DFT results

| formula | symmetry | case | functional | remark | result |
|---|---|---|---|---|---|
| wurtzite GaN | P63mc | interstitial W, net spin 0 μB at charge +4 and 1 μB at charge +3, in a metastable form at charge +3 | HISS | - | mass-weighted displacement ΔQ between the charge states (+4/+3) 3.39 amu^½ Å; largest displacement of an atom between the charge states (+4/+3) 0.17 Å |
| m-hafnium(IV) oxide | - | arsenic incorporated on the oxygen sublattice, O site in a shell of 3 Hf, mean radius 2.08 Å, charge states +2 and +1 with net moments of 1 μB and 0 μB respectively, the +1 state being metastable | HSE | it has rearranged away from the named sites; one charge is never the lowest (negative U) | mass-weighted displacement ΔQ between the charge states (+2/+1) 2.22 amu^½ Å; largest displacement of an atom between the charge states (+2/+1) 0.16 Å |
| 4H-carborundum | P6₃mc, No. 186 | tungsten incorporated on the silicon sublattice, at the k site of Si, total magnetic moment 1 μ_B for q = +1 and 2 μ_B for q = 0 | HISS | - | mass-weighted displacement ΔQ between the charge states (+1/0) 0.79 amu^½ Å; largest displacement of an atom between the charge states (+1/0) 0.06 Å |
| nitrogen vacancy near the interface of (0001)-oriented GaN with Al₂O₃ | - | GaN side of interface 1, the Ga-face (0001) of GaN facing Al₂O₃, 4.1 Å in, 4 Ga neighbours | HSE | one site in one model; this method missed its lab check | mass-weighted displacement ΔQ between the charge states (+3/+1) 7.7 amu^½ Å |
| CuAu-I ordered InGaAs₂ | P4̄m2, No. 115 | indium-site vacancy, spin-polarized, total moment 1 μB at charge state 0 and 2 μB at charge state -1 | HISS | - | mass-weighted displacement ΔQ between the charge states (0/-1) 8.77 amu^½ Å; largest displacement of an atom between the charge states (0/-1) 0.61 Å |
| zincblende SiGe | - | hydrogen interstitial, ordered compound, not a random alloy, M_tot(q = 0) = 1 μB, M_tot(q = -1) = 0 μB | HISS | one charge is never the lowest (negative U) | mass-weighted displacement ΔQ between the charge states (0/-1) 2.42 amu^½ Å; largest displacement of an atom between the charge states (0/-1) 0.24 Å |
| bixbyite diindium trioxide | - | indium-site vacancy, indium site having 6 oxygen neighbours, mean distance 2.19 Å, excess of spin-up over spin-down worth 3 μB at charge +2 and 2 μB at charge +1 | r²SCAN | the same atoms are lower as another defect; the spin is unsure; one charge would lose its carrier to a band | mass-weighted displacement ΔQ between the charge states (+2/+1) 1.97 amu^½ Å; largest displacement of an atom between the charge states (+2/+1) 0.08 Å |
| wurtzite aluminium nitride | P6₃mc, No. 186 | complex formed by yttrium incorporated on the aluminum sublattice and an aluminum-site vacancy, spin state with total moment 2 μB for defect charge -1 and 1 μB for defect charge -2, metastable form of the defect at charge -1 | HISS | - | mass-weighted displacement ΔQ between the charge states (-1/-2) 1.59 amu^½ Å; largest displacement of an atom between the charge states (-1/-2) 0.12 Å |
| β-gallium sesquioxide | C2/m, No. 12 | nitrogen interstitial, spin state with total moment 1 μB for defect charge +2 and 2 μB for defect charge +1, metastable form of the defect at charge +2 | HISS | - | mass-weighted displacement ΔQ between the charge states (+2/+1) 5.64 amu^½ Å; largest displacement of an atom between the charge states (+2/+1) 0.59 Å |
| H interstitial near the amorphous Al₂O₃/amorphous InGa₃Zn₂O₈ interface | - | amorphous InGa₃Zn₂O₈ layer, 0.1 Å away from interface 2, bonded to 1 oxygen when the charge is +1, and to 1 gallium and 1 indium when it is -1 | HSE | one site in one model; one charge is only metastable; the glass itself may hold the carrier; includes a wider rearrangement of the stack; this method missed its lab check; includes rebonding | mass-weighted displacement ΔQ between the charge states (+1/-1) 19.9 amu^½ Å |
| O-vacancy defect near the interface of an amorphous HfO₂ film on amorphous Al₂O₃ | - | at a depth of 1.0 Å in amorphous Al₂O₃ from interface 2, with 2 Al and 1 Hf nearest neighbors | HSE | one site in one model; not converged with the cell's size; a lower structure may be missing; this method missed its lab check; includes rebonding | mass-weighted displacement ΔQ between the charge states (+2/0) 17.8 amu^½ Å |
| indium gallium zinc oxide | P2/m, No. 10 | sulfur incorporated on the oxygen sublattice, ordered-cation cell, O site, neighbours 1 Ga + 3 In, d_avg = 2.15 Å, M = 1 μB (q = +5), M = 0 μB (q = +4), metastable at q = +4 | HISS | it has rearranged away from the named sites; one charge is never the lowest (negative U); an unsure charge correction | mass-weighted displacement ΔQ between the charge states (+5/+4) 3.04 amu^½ Å; largest displacement of an atom between the charge states (+5/+4) 0.38 Å |
| 2H-moly disulfide | P6₃/mmc, No. 194 | molybdenum-site vacancy, spin-polarized, total moment 1 μB at charge state -1 and 0 μB at charge state -2 | r²SCAN | the spin is unsure; an unsure charge correction | mass-weighted displacement ΔQ between the charge states (-1/-2) 1.08 amu^½ Å; largest displacement of an atom between the charge states (-1/-2) 0.04 Å |
| Si vacancy (V_Si) near the interface of a coherent Si₀.₇₅Ge₀.₂₅ film on Si(001) | - | 3.4-Å depth into Si₀.₇₅Ge₀.₂₅ relative to interface 1, bonded to 4 Si atoms | HSE | one site in one model; a nearby site is lower; a lower state of another sort isn't counted; this method missed its lab check; includes rebonding | mass-weighted displacement ΔQ between the charge states (0/-2) 9.8 amu^½ Å |
| oxygen interstitial close to the SiO₂/Si₃N₄ interface | - | 2.4 Å inside a-Si₃N₄ from interface 1, Si coordination number 2 (q = 0) and 2 (q = -2) | HSE | one site in one model; this method missed its lab check; includes rebonding | mass-weighted displacement ΔQ between the charge states (0/-2) 8.9 amu^½ Å |
| monoclinic zirconium(IV) oxide | - | osmium incorporated on the zirconium sublattice, spin-polarized, total moment 1 μB at charge state +3 and 2 μB at charge state +2 | HSE | - | mass-weighted displacement ΔQ between the charge states (+3/+2) 1.96 amu^½ Å; largest displacement of an atom between the charge states (+3/+2) 0.12 Å |
| H interstitial near the amorphous Al₂O₃/amorphous InGaZn₄O₇ interface | - | within amorphous InGaZn₄O₇, 1.2 Å off interface 1, attached to 1 O in charge state q = +1, to 1 In in charge state q = -1 | HSE | one site in one model; a metastable level; the glass itself may hold the carrier; this method missed its lab check; includes rebonding | mass-weighted displacement ΔQ between the charge states (0/-1) 14.2 amu^½ Å |
| c-elemental silicon | - | substitutional sulfur, spin-polarized, total moment 1 μB at charge state +1 and 0 μB at charge state 0 | HISS | - | mass-weighted displacement ΔQ between the charge states (+1/0) 0.34 amu^½ Å; largest displacement of an atom between the charge states (+1/0) 0.02 Å |
| cubic diamond (carbon) | - | substitutional molybdenum, spin-polarized, total moment 0 μB at charge state +2 and 1 μB at charge state +1 | r²SCAN | one charge would lose its carrier to a band | mass-weighted displacement ΔQ between the charge states (+2/+1) 5.49 amu^½ Å; largest displacement of an atom between the charge states (+2/+1) 0.53 Å |
| beta-trisilicon tetranitride | - | carbon interstitial, spin state with total moment 1 μB for defect charge -1 and 0 μB for defect charge -2, metastable form of the defect at charge -2 | DD-r²SCAN | - | mass-weighted displacement ΔQ between the charge states (-1/-2) 4.54 amu^½ Å; largest displacement of an atom between the charge states (-1/-2) 0.68 Å |
| alpha-quartz silicon(IV) oxide | P3₂21, No. 154 | complex formed by arsenic incorporated on the silicon sublattice and the hydrogen interstitial, spin state with total moment 1 μB for defect charge +1 and 0 μB for defect charge 0, metastable form of the defect at charge 0 | DD-r²SCAN | one charge is never the lowest (negative U) | mass-weighted displacement ΔQ between the charge states (+1/0) 5.47 amu^½ Å; largest displacement of an atom between the charge states (+1/0) 0.57 Å |
| alpha-aluminum(III) oxide | - | iridium incorporated on the aluminum sublattice, spin-polarized, total moment 1 μB at charge state +1 and 0 μB at charge state 0 | HSE | - | mass-weighted displacement ΔQ between the charge states (+1/0) 0.88 amu^½ Å; largest displacement of an atom between the charge states (+1/0) 0.07 Å |
| near-interface V_O, monoclinic HfO₂(001) on amorphous SiO₂ | - | 2-coordinated site (all Si) in amorphous SiO₂, 3.5 Å away from interface 2 | HSE | one site in one model; a metastable level; includes a wider rearrangement of the stack; this method missed its lab check; includes rebonding | mass-weighted displacement ΔQ between the charge states (+2/+1) 19.2 amu^½ Å |
| interstitial H atom close to the interface of amorphous HfO₂ with single-layer WSe₂ | - | 0.3 Å into the monolayer WSe2 from interface 1, bonded to 1 O at charge +1, bonded to 1 Hf at charge -1 | HSE06+D3(BJ) | one site in one model; one charge is only metastable; its depth differs with its charge; this method missed its lab check; includes rebonding | mass-weighted displacement ΔQ between the charge states (+1/0) 12.8 amu^½ Å |